Computed values

Calculations on NaMg4PAs2 (space group P4/mmm, No. 123) with optPBE-vdW yield a calculated smallest direct gap of 1.062 eV.